Simulation summary

compound & symmetry & case & theory & remark & result \\
\hline
LiGaI4 & I-4 & - & B3PW91 & - & computed width of the largest electronic gap close to E$_F$ 4.064 eV; computed HOMO-LUMO gap 4.064 eV \\
ThBaCs$_2$S$_4$ & P2/m, #10 & neutral antisite S on the Th sublattice (S$_{\mathrm{Th}}$), 32-atom supercell, elemental reference states & HSE06 & doubtful: it includes the strain energy of another functional's geometry & formation enthalpy 9.12 eV \\
BaSiTe$_3$(001) surface & P$\bar{1}$, #2 & film thickness 7.9 Å & HSE12 & doubtful: it includes the strain energy of another functional's geometry & surface energy σ 0.20 J/m² \\
MnPd12Au3 & P4/mmm & - & OFR2 & doubtful & spin polarization near E$_F$ 0.41 % \\
MoAlNb$_2$ & Fm$\bar{3}$m, #225 & - & PBEsol & - & atomic volume 16.4 Å³ per atom \\
Cu2CdGeTe4 & I-42m & Y substituting for Cd, 1 in 4 & HSE06 & doubtful & computed width of the largest electronic gap close to E$_F$ 0.481 eV; total spin moment m$_s$ of the cell 0.250 μ_B; max. atomic spin moment m$_s$ 0.042 μ_B \\
PdGeTe & P2$_1$3, #198 & neutral antisite Te on the Ge sublattice (Te$_{\mathrm{Ge}}$), 24 atoms per supercell & r²SCAN & - & mean density of states in a window of roughly ±0.4 eV centred on E$_F$ 0.318 states/eV per atom \\
AlCu$_3$Ag$_4$(11$\bar{2}$0) surface & R3m, #160 & film thickness 4.2 Å & SG4 & - & vacuum work function 4.32 eV \\
InNi$_2$U(110) surface & Fm$\bar{3}$m, #225 & film thickness 9.0 Å & PBEsol & - & mean nearest-neighbour (NN) spacing 2.605 Å; extent of the slab's atomic coordinates along the surface normal 6.974 Å; shortest nearest-neighbor distance 2.520 Å \\
Nb$_2$TaK$_3$O$_9$ & Pm, #6 & substitutional Na impurity at the K site (Na$_{\mathrm{K}}$) (site 3 of 3), substituted fraction x = 1/6 & M06-SX & - & computed width of the largest electronic gap close to E$_F$ 3.957 eV; computed HOMO-LUMO gap 3.957 eV \\
AlTa$_2$C MAX phase & P6$_3$/mmc, #194 & substitutional Ag impurity at the Ta site (Ag$_{\mathrm{Ta}}$), substituted fraction x = 1/16 & HSE12s & - & mean density of states in a window of roughly ±0.4 eV centred on E$_F$ 0.269 states/eV per atom \\
Al2AsSb & P3m1 & neutral As vacancy (site 1 of 2), 32-atom cell & rev-vdW-DF2 & doubtful: the moment doesn't fit the electron count, so bands are partly filled on this k-mesh & total spin moment m$_s$ of the cell 0.752 μ_B; max. atomic spin moment m$_s$ 0.037 μ_B \\
Au8Ga2Sb & C2/m & - & PBEsol & - & unit-cell parameter a 16.16 Å; length of lattice vector b 3.835 Å; c 6.550 Å; density ρ 15.60 g cm⁻³; mean nearest-neighbour (NN) spacing 2.710 Å; β (conventional cell) 105.5 deg \\
beta-AuTi$_3$ & Pm$\bar{3}$n, #223 & substitutional Zn impurity at the Ti site (Zn$_{\mathrm{Ti}}$), substituted fraction x = 1/24 & MS1 & doubtful: the average over energy may be far from the value at the Fermi level itself, and can even change the other way & mean density of states in a window of roughly ±0.4 eV centred on E$_F$ 1.013 states/eV per atom \\
PdCs$_2$Sb$_2$ & C2/c, #15 & substitutional Ir impurity at the Pd site (Ir$_{\mathrm{Pd}}$), substituted fraction x = 1/6 & PBEsol+SOC & - & total spin moment m$_s$ of the cell 0.916 μ_B; max. atomic spin moment m$_s$ 0.433 μ_B; largest absolute orbital contribution to an atom's magnetic moment 0.058 μ_B \\
geikielite (MgTiO3) & R-3 & Au substituting for Ti, 1 in 14 & optB86b-vdW & - & total spin moment m$_s$ of the cell 0.999 μ_B; max. atomic spin moment m$_s$ 0.382 μ_B \\
MoTi$_4$N$_4$(100) surface & I4/m, #87 & film thickness 9.9 Å & PET-OMat-S (machine-learned potential) & - & surface energy σ 2.14 J/m² \\
Zr3TaTe8 & R-3m & neutral Te vacancy (next to 3 Zr), 24-atom cell, from the pure elements & LDA & doubtful: it includes the strain energy of another functional's geometry & formation enthalpy 3.18 eV \\
Ni$_3$PdPtFe$_5$(010) surface & Amm2, #38 & film thickness 5.4 Å & BLYP & - & net magnetization 1.74 Bohr magnetons per atom \\
TaCaGe & P4/nmm, #129 & - & r2SCAN+SOC & - & mean density of states in a window of roughly ±0.4 eV centred on E$_F$ 0.567 states/eV per atom \\
InZnPd$_2$Pt$_4$Mg$_8$ & P2/m, #10 & - & AM05 & doubtful: it includes the strain energy of another functional's geometry & enthalpy of formation -0.59 eV per atom \\
WTiSi & Pnma, #62 & - & HSE06 & - & mean density of states in a window of roughly ±0.4 eV centred on E$_F$ 0.339 states/eV per atom \\
Ga$_2$ZrHf$_5$O$_2$ & Amm2, #38 & - & PBEsol & - & enthalpy of formation -1.35 eV per atom \\
ZnNaKO$_2$(001) surface & C2/c, #15 & film thickness 8.9 Å & HSE06 & - & computed smallest direct gap 2.997 eV \\